Relaxed structures from a DFT study of CoCp2 adsorbed on α-cristobalite SiO2(101) with 4.9 Si-CH3 per nm²

They can include metastable forms and reference structures, such as a clean host or a free molecule. Learned potentials proposed many of the starting structures, and made any amorphous part.

A slab (C18CoH42O56Si32, net moment 1 μB), relaxed in r2SCAN+rVV10 with the first 40 atoms held:
149
Lattice="12.8567 0 0 -2.0524 12.6918 0 0 0 30" pbc="T T F"
H 7.08 2.814 5
H 3.353 5.987 5
H -0.375 9.16 5
H 8.755 12.333 5
H 1.73 0.184 5.474
H 10.859 3.357 5.474
H 7.132 6.53 5.474
H 3.405 9.703 5.474
O 5.86 1.102 6.332
O 2.133 4.275 6.332
O 11.262 7.448 6.332
O 7.535 10.621 6.332
Si 6.589 2.542 6.355
Si 2.862 5.715 6.355
Si -0.866 8.888 6.355
Si 8.264 12.061 6.355
Si 2.254 0.294 6.843
O 9.267 0.518 6.773
Si 11.383 3.467 6.843
O 5.539 3.691 6.773
Si 7.656 6.64 6.843
O 1.812 6.864 6.773
Si 3.929 9.813 6.843
O 10.941 10.037 6.773
O 0 2.816 6.898
O 9.129 5.989 6.898
O 5.402 9.162 6.898
O 1.675 12.335 6.898
Si 5.232 0.017 7.345
O 2.383 1.84 7.29
Si 1.505 3.19 7.345
O 11.512 5.013 7.29
Si 10.634 6.363 7.345
O 7.785 8.186 7.29
Si 6.907 9.536 7.345
O 4.058 11.358 7.29
O 7.806 2.577 7.414
O 4.078 5.75 7.414
O 0.351 8.923 7.414
O 9.48 12.096 7.414
Si 9.103 1.72 7.84
Si 5.375 4.892 7.842
Si 1.648 8.066 7.841
Si 10.778 11.239 7.841
O 10.408 2.672 7.866
O 6.68 5.845 7.865
O 2.954 9.018 7.865
O -0.774 12.191 7.865
O 5.281 0.63 8.842
O 1.547 3.808 8.84
O 10.678 6.988 8.838
O 6.948 10.148 8.843
O 8.89 1.123 9.321
O 5.164 4.294 9.324
O 1.437 7.466 9.321
O 10.566 10.643 9.323
Si 4.744 0.363 10.339
Si 1.018 3.534 10.339
O 9.393 5.277 10.334
Si 10.142 6.706 10.333
Si 6.417 9.879 10.343
O 0.273 2.104 10.366
O 5.661 8.454 10.374
O 1.943 11.627 10.371
O 11.008 0.594 10.817
Si 9.546 1.276 10.787
O 3.709 1.529 10.751
O 7.279 3.763 10.826
Si 5.814 4.441 10.794
O -0.019 4.694 10.767
O 3.548 6.934 10.826
Si 2.085 7.616 10.791
O 9.105 7.863 10.771
O -0.175 10.113 10.821
Si -1.64 10.791 10.792
O 5.387 11.05 10.765
O 9.698 2.827 11.226
O 5.963 5.992 11.231
O 2.241 9.168 11.225
O -1.489 12.341 11.234
Si 8.772 4.16 11.334
O 5.956 0.4 11.415
Si 12.496 0.982 11.351
O 2.236 3.576 11.407
O 11.352 6.732 11.41
Si 5.036 7.323 11.354
O 7.63 9.912 11.414
Si 1.314 10.497 11.35
O 8.575 0.529 11.839
Si 3.544 2.717 11.849
O 4.852 3.681 11.845
O 1.112 6.869 11.839
O 10.249 10.034 11.837
Si -0.184 5.893 11.852
Si 8.948 9.065 11.855
Si 5.223 12.246 11.851
C 12.398 1.567 13.096
C 8.705 4.764 13.073
C 4.954 7.889 13.108
C 1.233 11.06 13.105
H 11.574 2.275 13.194
H 7.863 5.452 13.182
H 4.132 8.598 13.227
H 0.422 11.782 13.225
H 0.449 2.071 13.429
H 9.61 5.296 13.371
H 5.87 8.384 13.435
H 2.155 11.538 13.437
H 2.487 1.394 13.638
C 3.356 2.046 13.55
C -0.361 5.256 13.571
C 8.779 8.442 13.58
C 5.069 11.615 13.573
H 11.702 4.514 13.65
H 7.973 7.715 13.685
H 4.251 10.904 13.691
H 12.199 0.736 13.777
H 4.238 1.458 13.809
H 8.552 3.935 13.767
H 4.765 7.043 13.772
H 1.029 10.213 13.764
H 0.571 4.784 13.889
H 9.709 7.959 13.888
H 5.996 11.109 13.854
H 9.288 1.232 14.195
H 6.345 2.777 14.206
H 3.266 2.845 14.289
H -0.579 6.07 14.266
H 8.588 9.269 14.268
H 4.916 12.442 14.271
C 9.403 1.396 15.258
C 6.375 2.836 15.285
H 10.339 3.432 15.369
H 7.19 4.887 15.652
H 5.503 0.859 15.916
C 9.978 2.55 15.874
C 6.791 3.966 16.045
H 6.587 12.164 16.13
C 5.907 1.821 16.191
C 9.076 0.446 16.283
Co 7.96 2.236 16.454
C 9.862 2.378 17.269
C 6.728 3.593 17.408
C 9.317 1.067 17.522
C 6.146 2.278 17.498
H 10.146 3.094 18.024
H 7.031 4.201 18.247
H 5.958 1.734 18.411
H 9.122 0.646 18.497

A slab (C18CoH42O56Si32, net moment 1 μB), relaxed in r2SCAN+rVV10 with the first 40 atoms held:
149
Lattice="12.8567 0 0 -2.0524 12.6918 0 0 0 30" pbc="T T F"
H 7.08 2.814 5
H 3.353 5.987 5
H -0.375 9.16 5
H 8.755 12.333 5
H 1.73 0.184 5.474
H 10.859 3.357 5.474
H 7.132 6.53 5.474
H 3.405 9.703 5.474
O 5.86 1.102 6.332
O 2.133 4.275 6.332
O 11.262 7.448 6.332
O 7.535 10.621 6.332
Si 6.589 2.542 6.355
Si 2.862 5.715 6.355
Si -0.866 8.888 6.355
Si 8.264 12.061 6.355
Si 2.254 0.294 6.843
O 9.267 0.518 6.773
Si 11.383 3.467 6.843
O 5.539 3.691 6.773
Si 7.656 6.64 6.843
O 1.812 6.864 6.773
Si 3.929 9.813 6.843
O 10.941 10.037 6.773
O 0 2.816 6.898
O 9.129 5.989 6.898
O 5.402 9.162 6.898
O 1.675 12.335 6.898
Si 5.232 0.017 7.345
O 2.383 1.84 7.29
Si 1.505 3.19 7.345
O 11.512 5.013 7.29
Si 10.634 6.363 7.345
O 7.785 8.186 7.29
Si 6.907 9.536 7.345
O 4.058 11.358 7.29
O 7.806 2.577 7.414
O 4.078 5.75 7.414
O 0.351 8.923 7.414
O 9.48 12.096 7.414
Si 9.103 1.72 7.841
Si 5.376 4.893 7.841
Si 1.648 8.066 7.843
Si 10.779 11.238 7.845
O 10.408 2.672 7.866
O 6.681 5.846 7.865
O 2.955 9.016 7.865
O -0.775 12.193 7.865
O 5.273 0.655 8.833
O 1.554 3.795 8.842
O 10.675 6.979 8.843
O 6.941 10.151 8.841
O 8.887 1.121 9.321
O 5.165 4.298 9.323
O 1.429 7.48 9.328
O 10.585 10.636 9.328
Si 4.726 0.355 10.321
Si 1.004 3.53 10.334
Si 10.136 6.706 10.338
Si 6.405 9.881 10.337
O 1.935 11.611 10.289
O 0.237 2.111 10.371
O 9.382 5.28 10.356
O 5.66 8.45 10.374
O -0.023 4.71 10.726
O 10.988 0.585 10.835
Si 9.527 1.271 10.794
O 3.685 1.504 10.775
O 7.268 3.769 10.842
Si 5.802 4.444 10.798
O 3.534 6.943 10.829
Si 2.072 7.628 10.801
O 9.105 7.872 10.767
Si -1.639 10.792 10.807
O 5.369 11.042 10.761
O -0.173 10.123 10.879
O 9.685 2.822 11.228
O 5.946 5.994 11.244
O 2.23 9.175 11.248
O -1.5 12.347 11.232
Si 8.762 4.156 11.349
Si 1.332 10.53 11.348
O 5.934 0.385 11.401
Si 12.477 0.979 11.356
O 2.209 3.557 11.415
O 11.346 6.733 11.418
Si 5.022 7.328 11.357
O 7.624 9.925 11.401
O 8.549 0.524 11.837
O 4.828 3.682 11.832
Si -0.188 5.88 11.839
O 1.102 6.864 11.843
Si 8.932 9.072 11.849
O 10.236 10.038 11.846
Si 5.201 12.238 11.849
Si 3.528 2.711 11.855
C 12.401 1.53 13.116
C 8.718 4.746 13.098
C 4.928 7.904 13.109
C 1.369 11.237 13.05
H 7.872 5.422 13.239
H 4.089 8.594 13.221
H 2.167 11.972 13.158
H 11.544 2.189 13.265
H 0.423 11.74 13.262
H 0.44 2.067 13.43
H 9.627 5.287 13.366
H -0.926 8.341 13.402
H 5.831 8.42 13.437
C -0.364 5.184 13.533
C 3.353 2.112 13.587
H 11.716 4.42 13.575
H 7.919 7.693 13.619
C 8.709 8.442 13.565
C 5.025 11.604 13.568
H 2.568 1.365 13.697
H 4.202 10.898 13.669
H 12.276 0.664 13.771
H 8.599 3.908 13.788
H 0.578 4.719 13.837
H 4.757 7.056 13.776
H 1.503 10.468 13.81
H 4.29 1.665 13.925
H 9.629 7.991 13.941
H 5.946 11.099 13.869
H 8.445 9.262 14.238
H 3.125 2.95 14.25
H -0.608 5.963 14.257
C -0.525 8.77 14.306
H 4.853 12.428 14.264
H 1.265 7.521 14.744
H 10.85 10.364 14.788
C 0.62 8.343 15.018
C -1.098 9.842 15.049
H 10.057 6.096 15.537
C 0.823 9.233 16.135
C -0.221 10.177 16.134
Co -0.996 8.218 16.308
C 10.48 6.601 16.391
H 9.083 8.313 16.71
H -0.492 5.479 16.781
H 1.623 9.165 16.856
H -0.381 10.958 16.861
C 11.697 6.288 17.039
C 9.976 7.783 17.006
C -0.977 7.203 18.138
C 10.803 8.107 18.134
H -0.141 7.206 18.82
H 10.663 8.941 18.802
